{"formula": "tetragonal Os2LaSi2(0 0 1) surface", "sg": "I4/mmm, #139", "xc": "DFT-r2SCAN", "E_surf [J/m²]": 1.41}
{"formula": "KBaPt2", "sg": "Pmmn", "xc": "DFT-PBE", "theoretical band-gap energy [eV]": 0.00}